Simulation summary

Ba2PtGa [#11]
functional: r2SCAN
CIE L*: 77
CIELAB a*: -6
b* coordinate in CIELAB colour space: 12
C*: 14

Zn13Al16 [#217]
functional: r2SCAN
CIE L*: 96
CIELAB a*: 0.00
b* coordinate in CIELAB colour space: 0.00
C*: 0.00

SrNiSn3 [#65]
functional: r2SCAN
CIE L*: 76
CIELAB a*: -1
b* coordinate in CIELAB colour space: 1
C*: 2

W2PdPt3 [#25]
functional: r2SCAN
CIE L*: 79
CIELAB a*: 1
b* coordinate in CIELAB colour space: -2
C*: 2

TaRu7 [#187]
functional: r2SCAN
CIE L*: 87
CIELAB a*: -1
b* coordinate in CIELAB colour space: 2
C*: 2

Au3Bi2Sb [#63]
functional: r²SCAN+rVV10
CIE L*: 82
CIELAB a*: 3
b* coordinate in CIELAB colour space: 5
C*: 6

Y4PdZn3 [#123]
functional: r2SCAN
CIE L*: 74
CIELAB a*: 3
b* coordinate in CIELAB colour space: 4
C*: 5

SrGe2As2 [#166]
functional: r²SCAN+rVV10
CIE L*: 74
CIELAB a*: 2
b* coordinate in CIELAB colour space: -7
C*: 8

Mg3ZrPd4 [P4/mmm]
functional: r2SCAN
CIE L*: 81
CIELAB a*: 2
b* coordinate in CIELAB colour space: 6
C*: 7

HfNbN [#156]
functional: r2SCAN
CIE L*: 77
CIELAB a*: 1
b* coordinate in CIELAB colour space: 3
C*: 4

La2Ag2Ga [#12]
functional: r2SCAN
CIE L*: 80
CIELAB a*: 0.00
b* coordinate in CIELAB colour space: 6
C*: 6

PuNiAs [#194]
functional: r2SCAN
CIE L*: 72
CIELAB a*: 3
b* coordinate in CIELAB colour space: 1
C*: 4

Au5GaBi [#123]
functional: r2SCAN
CIE L*: 87
CIELAB a*: 1
b* coordinate in CIELAB colour space: 6
C*: 6

Ti2MoAl2 [#12]
functional: r2SCAN
CIE L*: 80
CIELAB a*: 1
b* coordinate in CIELAB colour space: 2
C*: 2

Mo2FeB2 [Immm]
functional: r2SCAN
CIE L*: 80
CIELAB a*: 1
b* coordinate in CIELAB colour space: 5
C*: 5

Mg2In9Ga [P4/mmm]
functional: r2SCAN
CIE L*: 96
CIELAB a*: 0.00
b* coordinate in CIELAB colour space: 0.00
C*: 0.00